* ZrHf3Se7Te in Cm: PBE+D3(BJ) average interlayer spacing 6.175 Å
* Fe2P-type Ni2P: GGA-PBEsol average DOS within approximately ±0.4 eV of the Fermi level 0.529 states/eV per atom
* AgNaCO3 in P63/mmc: r²SCAN atomic volume 12.2 Å^3/atom
* Cu5Ni2 in C2/m, (100)-oriented surface, film 7.9 angstroms in thickness: AM05 (remark: doubtful: it includes the strain energy of another functional's geometry) surface energy σ 2.55 J/m^2